DFT results

With r2SCAN, we obtain for amorphous Zn71Mg29 oxide (remark: a learned potential made the glass) a static dielectric constant ε0 of 11.6. Calculations on amorphous In45Ge24Sn23W8 oxide with r2SCAN (remark: a learned potential made the glass) yield a static dielectric constant ε0 of 13.7. Calculations on amorphous Nb0.38Te0.62O2.19 with r2SCAN (remark: a learned potential made the glass) yield a static dielectric constant ε0 of 22.3. Calculations on amorphous Hf0.59Zr0.29Ta0.07Si0.05O2.035 with r2SCAN (remark: a learned potential made the glass) yield a static dielectric constant ε0 of 18.9. Calculations on amorphous 62.1HfO₂-19.3Y₂O₃-18.6Al₂O₃ (mol%) with r2SCAN (remark: a learned potential made the glass) yield a static dielectric constant ε0 of 16.3. Calculations on amorphous SiAlCaOxNy (Si:Al:Ca = 51:38:11, O:N = 59:41) with r2SCAN (remark: a learned potential made the glass) yield a static dielectric constant ε0 of 8.44. Calculations on amorphous As8Ge29S35Se28 with r2SCAN (remark: a learned potential made the glass) yield a static dielectric constant ε0 of 8.88. With r2SCAN, we obtain for amorphous Hf0.83Ba0.12Ta0.05O1.905 (remark: a learned potential made the glass) a static dielectric constant ε0 of 16.7. Calculations on amorphous As10Ge9In8Te73 with r2SCAN (remark: a learned potential made the glass) yield a static dielectric constant ε0 of 31.4. With r2SCAN, we obtain for amorphous Al0.58Sr0.22Hf0.2O1.49 (remark: a learned potential made the glass) a static dielectric constant ε0 of 10.9. Calculations on amorphous Zr0.36Ta0.3Ge0.22Te0.12O2.15 with r2SCAN (remark: a learned potential made the glass) yield a static dielectric constant ε0 of 17.3. With r2SCAN, we obtain for amorphous Sn0.38Zn0.35Ge0.27O1.65 (remark: a learned potential made the glass) a static dielectric constant ε0 of 12.3. With r2SCAN, we obtain for amorphous SiAlOxNy (Si:Al = 59:41, O:N = 71:29) (remark: a learned potential made the glass) a static dielectric constant ε0 of 6.97. With r2SCAN, we obtain for amorphous Si–N–H (43 at.% Si, 31 at.% N and 26 at.% H, density 1.986 g/cm³) (remark: a learned potential made the glass) a static dielectric constant ε0 of 7.14. With r2SCAN, we obtain for amorphous Zr0.67Al0.33O1.835 (remark: a learned potential made the glass) a static dielectric constant ε0 of 18.3. With r2SCAN, we obtain for amorphous Hf0.75Y0.1La0.08Al0.07O1.875 (remark: a learned potential made the glass) a static dielectric constant ε0 of 18.4. Calculations on amorphous Y64Nb36 oxide with r2SCAN (remark: a learned potential made the glass) yield a static dielectric constant ε0 of 23.4. With r2SCAN, we obtain for amorphous ZrHfOxNy (Zr:Hf = 86:14, O:N = 81:19) (remark: a learned potential made the glass) a static dielectric constant ε0 of 24.8. With r2SCAN, we obtain for amorphous Al0.54Ti0.33Ge0.13O1.73 (remark: a learned potential made the glass) a static dielectric constant ε0 of 12.7. With r2SCAN, we obtain for amorphous Hf0.6Sr0.21Ti0.1Zr0.09O1.79 (remark: a learned potential made the glass) a static dielectric constant ε0 of 17.5. Calculations on amorphous Zr0.58Hf0.15Sc0.14Ta0.13O1.995 with r2SCAN (remark: a learned potential made the glass) yield a static dielectric constant ε0 of 23.1. With r2SCAN, we obtain for amorphous Si0.62B0.27Li0.11O1.7 (remark: a learned potential made the glass) a static dielectric constant ε0 of 4.28. With r2SCAN, we obtain for amorphous Hf0.58Si0.27Ti0.15O2 (remark: a learned potential made the glass) a static dielectric constant ε0 of 13.4. With r2SCAN, we obtain for amorphous Hf0.46Al0.44Ta0.1O1.83 (remark: a learned potential made the glass) a static dielectric constant ε0 of 13.9.